{"compound": "AlFeGaTa6", "space_group": "P-6", "method": "PBEsol", "volume [Å³ per atom]": 16}
{"compound": "CaSr4Zn", "space_group": "P4/mmm", "method": "r2SCAN", "density of states within about 0.2 eV of the Fermi level [states/eV per atom]": 1.157, "shear modulus (Hill average) [GPa]": 8.23, "Young's modulus (Hill average) [GPa]": 21.04, "elastic constant C11 [GPa]": 29.90, "elastic constant C12 [GPa]": 5.43, "elastic constant C13 [GPa]": 12.10}
{"compound": "Ag9Cu", "space_group": "C2/m", "system": "at a pressure of 8 GPa", "method": "r2SCAN", "lattice constant a [Å]": 19.82, "lattice constant b [Å]": 2.811, "lattice constant c [Å]": 5.711, "density [g/cm³]": 10.91, "mean distance to the nearest neighbour [Å]": 2.761, "shortest distance from Cu to its first shell of neighbours [Å]": 2.717}
{"compound": "ZrMoSi", "space_group": "Pnma", "system": "-2% biaxial strain in the (100) plane", "method": "PBEsol", "density of states within about 0.4 eV of the Fermi level [states/eV per atom]": 0.461, "energy relative to the unstrained cell [meV/atom]": 14.35, "mean in-plane stress, positive in tension [GPa]": -7.001}
{"compound": "C2H8ClNOGe", "space_group": "P-1", "system": "at a pressure of 4.5 GPa", "method": "rev-vdW-DF2", "mean electron mass [electron masses]": 1.21}
{"compound": "lead-tin yellow type I (Pb2SnO4)", "space_group": "I4/mmm", "system": "at a pressure of 3 GPa", "method": "B3LYP", "onset of strong absorption (10 per μm) [eV]": 3.806, "reflectance at 589 nm [%]": 17.22, "refractive index at 589 nm": 2.419, "extinction coefficient at 589 nm": 0.000, "refractive index at 193 nm": 2.595, "extinction coefficient at 193 nm": 1.236, "expt.": "Pb2SnO4 (lead-tin yellow type I, P42/mbc) at ambient pressure: refractive index 2.29 (at 589 nm)"}
{"compound": "Fe5Si7", "space_group": "I4mm", "system": "under biaxial strain of -3% in the (001) plane, other dimensions fixed", "method": "PBEsol", "mean distance to the nearest neighbour [Å]": 2.222, "shortest distance from Fe to its first shell of neighbours [Å]": 2.131, "longest distance from Fe to its first shell of neighbours [Å]": 2.432}
{"compound": "Nb2Mo2CN2", "space_group": "Imm2", "method": "WC", "density of states within about 0.2 eV of the Fermi level [states/eV per atom]": 0.434}
{"compound": "Co2HfSi2", "space_group": "I4/mmm", "system": "+1% uniaxial strain along [110]", "method": "r2SCAN", "mean transverse strain [%]": -0.220}
{"compound": "AsCsP2Zn4", "space_group": "P4/mmm", "method": "PBEsol", "shear modulus (Hill average) [GPa]": 25.62, "Young's modulus (Hill average) [GPa]": 63.67, "elastic constant C11 [GPa]": 103.9, "elastic constant C12 [GPa]": 15.62, "elastic constant C13 [GPa]": 21.34, "elastic constant C33 [GPa]": 57.55}
{"compound": "Mg3Zn3S2Se4", "space_group": "P3m1", "method": "PET-MAD-S 1.6 (machine-learned potential)", "elastic constant C44 [GPa]": 18.69, "Poisson's ratio (Hill average)": 0.322, "longitudinal speed of sound in a polycrystal [km/s]": 4.773, "transverse speed of sound in a polycrystal [km/s]": 2.445, "elastic Debye temperature [K]": 285.3}
{"compound": "Fe3Ni", "space_group": "Immm", "system": "at a pressure of 2 GPa", "method": "PBEsol", "lattice constant a [Å]": 2.877, "lattice constant b [Å]": 3.913, "lattice constant c [Å]": 7.807, "density [g/cm³]": 8.547, "mean distance to the nearest neighbour [Å]": 2.411}
{"compound": "CoFe2Ni3Re4", "space_group": "P4mm", "method": "HSE06", "remark": "doubtful: it includes the strain energy of another functional's geometry", "energy of formation [eV per atom]": 0.2}
{"compound": "AlBr6GaPb", "space_group": "R3", "system": "[11-20] axis strained uniaxially by +0.5%", "method": "rev-vdW-DF2", "volume [Å³ per atom]": 33}
{"compound": "YTaN2O", "space_group": "P4mm", "system": "at 2.5 GPa", "method": "r2SCAN", "volume [Å³ per atom]": 13}
{"compound": "Fe4PtPd3", "space_group": "C2/m", "method": "EAM (force field)", "remark": "without LO-TO splitting", "top optical phonon [cm⁻¹]": 246}
{"compound": "Ca2MgO3", "space_group": "Immm", "method": "TM", "calculated band gap [eV]": 4.1}
{"compound": "Co2La9Sn3", "space_group": "P-3m1", "method": "BLYP", "remark": "doubtful: it includes the strain energy of another functional's geometry", "energy of formation [eV per atom]": -0.4}
{"compound": "HfPt2S8Sn", "space_group": "C2/m", "method": "r2SCAN+rVV10", "volume [Å³ per atom]": 21}
{"compound": "RuBi2", "space_group": "C2/m", "method": "PBEsol", "density [g/cm³]": 11.64, "mean distance to the nearest neighbour [Å]": 2.750, "lattice constant a [Å]": 13.18, "lattice constant b [Å]": 3.932, "lattice constant c [Å]": 5.957, "β of the conventional cell [°]": 106.4}
{"compound": "ordered W0.25Mo0.75S1.5Se0.5", "space_group": "Imm2", "method": "r2SCAN+rVV10", "mean electron mass [electron masses]": 0.62}
{"compound": "AsAu3BiNa2Rb", "space_group": "R3m", "method": "AM05", "hole mass (harmonic mean over directions) [m_e]": 0.147}
{"compound": "N2SeTi2", "space_group": "P-3m1", "method": "PBEsol", "elastic constant C33 [GPa]": 249.2, "elastic constant C44 [GPa]": 84.19, "Poisson's ratio (Hill average)": 0.309, "longitudinal speed of sound in a polycrystal [km/s]": 6.964, "transverse speed of sound in a polycrystal [km/s]": 3.662, "elastic Debye temperature [K]": 524.4}
{"compound": "HfGe2", "space_group": "Cmcm", "system": "+3% uniaxial strain along [100]", "method": "rMS-RPBEl", "density of states within about 0.2 eV of the Fermi level [states/eV per atom]": 0.276}
{"compound": "BaCu2MgP2", "space_group": "P-3m1", "system": "under biaxial strain of +3% in the (10-10) plane, other dimensions fixed", "method": "SevenNet-0 (machine-learned potential)", "energy relative to the unstrained cell [meV/atom]": 17.26, "mean in-plane stress, positive in tension [GPa]": 4.438}
{"compound": "C2Cl4N3P", "space_group": "Cmcm", "method": "rVV10", "volume [Å³ per atom]": 19}
{"compound": "Cd5Mg2Te7", "space_group": "R3m", "system": "[0001] axis strained uniaxially by -0.8%", "method": "HSE06", "calculated smallest direct gap [eV]": 1.881}
{"compound": "ordered In0.75Al0.25Sb0.25P0.5As0.25", "space_group": "Ima2", "system": "+2% biaxial strain parallel to (001)", "method": "PBE0", "calculated smallest direct gap [eV]": 1.288}
{"compound": "Co4Ni3", "space_group": "I4/mmm", "method": "MACE-MPA-0 (machine-learned potential)", "shear modulus (Hill average) [GPa]": 108.2, "Young's modulus (Hill average) [GPa]": 277.9, "elastic constant C11 [GPa]": 380.6, "elastic constant C12 [GPa]": 91.74, "elastic constant C13 [GPa]": 165.2, "elastic constant C33 [GPa]": 328.8}
{"compound": "Cd2N4VW", "space_group": "P-6m2", "method": "r2SCAN", "density [g/cm³]": 9.612, "mean distance to the nearest neighbour [Å]": 2.172, "lattice constant a [Å]": 2.964, "lattice constant c [Å]": 11.71, "mean distance from the V site to its 6 nearest neighbours [Å]": 2.069}
{"compound": "lanthanum chloride (LaCl3)", "space_group": "P6_3/mmc", "method": "HSE06", "volume [Å³ per atom]": 24}
{"compound": "Sr4Zn", "space_group": "I4/mmm", "system": "+2.4% biaxial strain parallel to (100)", "method": "r2SCAN", "density of states within about 0.2 eV of the Fermi level [states/eV per atom]": 1.046, "energy relative to the unstrained cell [meV/atom]": 6.991, "mean in-plane stress, positive in tension [GPa]": 0.946}